First-principles data

With DFT-r2SCAN, we obtain for a trigonal CuLaS2(11-20) slab (P3m1, #156) (6.1 Å thick film) a CBM depth below vacuum of 2.56 eV.

Calculations on an orthorhombic AlGa2Sb3(100) slab (Cmc21, #36) (6.5 Å thick film) with DFT-HSE06 yield a CBM depth below vacuum of 4.20 eV.

Calculations on the (001) surface of Ta2AlO6 (P42/mnm) (17.9 Å film) with vdW-DF2 yield a CBM depth below vacuum of 4.55 eV.

Calculations on an orthorhombic CsO4I(001) slab (14.4 Å thick film) with WC yield a CBM depth below vacuum of 3.78 eV.

With DFT-PBEsol, we obtain for a trigonal Be2LiNaP2(11-20) slab (P-3m1, #164) (7.3 Å thick film) a CBM depth below vacuum of 3.17 eV.

With DFT (LDA), we obtain for a sheet of In2ZrI6 (R-3) (4 layers) a CBM depth below vacuum of 4.31 eV.

With r2SCAN+D3(BJ)-ATM, we obtain for the (11-20) surface of RbCaCO3F (P-6m2) (10.2 Å film) a CBM depth below vacuum of 1.12 eV.

Calculations on a trigonal Cd2MgSTe2(11-20) slab (P3m1, #156) (8.8 Å thick film) with DFT (LDA) yield a CBM depth below vacuum of 4.11 eV.

With DFT-r2SCAN, we obtain for an atomically thin sheet of PbI2 (lead iodide) a CBM depth below vacuum of 3.76 eV.

Calculations on a tetragonal GaZn2AgS4(100) slab (I-42m, #121) (8.2 Å thick film) with DFT-HSE06 yield a CBM depth below vacuum of 4.31 eV.

With DFT-r2SCAN, we obtain for the (010) surface of ScO2 (C2/m) (8.4 Å film) a CBM depth below vacuum of 1.59 eV.

With DFT-r2SCAN, we obtain for a rhombohedral CoAuS2(11-20) slab (R-3m, #166) (10.0 Å thick film) a CBM depth below vacuum of 5.32 eV.